DFT results

- ordered CdTe0.8S0.2 (R3m): HSE06 theoretical bandgap energy 1.1 eV
- Al2 Co1 Ga1 O6 (R3): r²SCAN theoretical bandgap energy 2.3 eV
- Ag2 Ge1 O6 Te1 (R3), start: HSE06: G0W0@HSE06 with spin-orbit coupling theoretical bandgap energy 2.8 eV
- Gd1 K1 O4 Si1 (Pnma): HSE06 theoretical bandgap energy 5.7 eV
- Sc11 Se6 Te12 (C2/m): r²SCAN+rVV10 theoretical bandgap energy 0.0 eV
- Mg1 O6 Sr2 Te1 (C2/m): HSE06 theoretical bandgap energy 4.6 eV
- F5 K2 O1 Sb1 (P4nc): HSE06 theoretical bandgap energy 5.3 eV
- ScH2Cl (P-3m1): an optimally tuned hybrid theoretical bandgap energy 1.0 eV
- KGaTe2 (C2/c): HSE06 theoretical bandgap energy 2.1 eV
- Cd17 In1 Rb1 Se36 Zn17 (P1): HSEsol theoretical bandgap energy 1.6 eV
- O48 Po1 Te11 W4 (P-1): r²SCANh theoretical bandgap energy 2.7 eV
- Cd2 Mg1 Mn1 Te4 (I-4): HSE06 theoretical bandgap energy 2.3 eV
- Cu2 Mo1 Ni4 Tl1 (I-4m2): r²SCAN theoretical bandgap energy 0.0 eV
- Al1 As1 Ru2 (P2_1): r²SCAN theoretical bandgap energy 0.1 eV
- CZTS (I-4): r²SCAN theoretical bandgap energy 0.5 eV
- Sn7Ge9O24 (R3): evGW0 theoretical bandgap energy 4.4 eV